Calculated properties

Calculations on the lead zirconium titanium oxide Pb5Zr3Ti2O15 [R3m, #160] ((0001) biaxial strain, ε∥ = +2.4%, ε⊥ = 0) with LDA yield an orientationally averaged effective hole mass (harmonic average) of 1.908 mₑ.

Calculations on an ultrathin sheet of BiSb3S6 (+0.5% in-plane uniaxial strain perpendicular to the shortest lattice vector) with PBE yield an orientationally averaged effective hole mass (harmonic average) of 4.726 mₑ, an elastic strain energy of -0.022 meV per atom and a uniaxial stress as force per unit width (positive for tension) of 0.029 N/m.

With LDA, we obtain for LiZnSb [P63mc] (-2.4% uniaxial strain along [010]) an orientationally averaged effective hole mass (harmonic average) of 0.444 mₑ, an elastic strain energy of 3.123 meV per atom and a σ (uniaxial, tension positive) of -2.107 GPa.

With PBE, we obtain for marcasite-type RuAs2 [Pnnm] (+1.5% uniaxial strain along [010]) an orientationally averaged effective hole mass (harmonic average) of 0.278 mₑ, an elastic strain energy of 3.892 meV per atom and a σ (uniaxial, tension positive) of 4.743 GPa.

Calculations on InAlO3 [R32] with LDA (remark: doubtful) yield an orientationally averaged effective hole mass (harmonic average) of 1.622 mₑ.

Calculations on Al4TeSe2S [P3m1, #156] with PBE+D3(BJ) yield an orientationally averaged effective hole mass (harmonic average) of 0.310 mₑ, an isotropic shear modulus μ (Hill approximation) of 18.59 GPa, a Hill Young's modulus EH of 46.25 GPa, a C11 of 90.84 GPa and a C12 of 24.34 GPa.

Calculations on ordered Hf0.5Ti0.5O2 [I4_1md, #109] with LDA yield an orientationally averaged effective hole mass (harmonic average) of 2.277 mₑ.

With PBEsol, we obtain for Zn3HgS3Se [Pm, #6] an orientationally averaged effective hole mass (harmonic average) of 0.251 mₑ.

With optB88-vdW, we obtain for GeBi2Sb2Te7 [P3m1, #156] an orientationally averaged effective hole mass (harmonic average) of 0.099 mₑ.

With PBEsol, we obtain for Pb2SiSe4 [P2_1/c, #14] (biaxially strained by -0.75% in the (001) plane) an orientationally averaged effective hole mass (harmonic average) of 0.455 mₑ, an elastic strain energy of 0.284 meV per atom and an average in-plane stress (σxx + σyy)/2 (tensile > 0) of -0.188 GPa.

With SCAN, we obtain for W2TeO9 [Cmmm, #65] (applied [100]–[001] shear of +1.5%) an orientationally averaged effective hole mass (harmonic average) of 1.753 mₑ.

With PBEsol, we obtain for the indium gallium aluminum nitride InGa3Al2N6 [Pm, #6] (ε = +2% along [010], all other strain components zero) (remark: doubtful) an orientationally averaged effective hole mass (harmonic average) of 0.513 mₑ.